DFT results

We ran HSE12s on a nanosheet of Mo2S2SeTe (in-plane ε_xx = ε_yy = +0.8%) and found that its share of 589 nm light that the free film absorbs is 5.145 % and its share of 193 nm light that the free film absorbs is 15.39 %.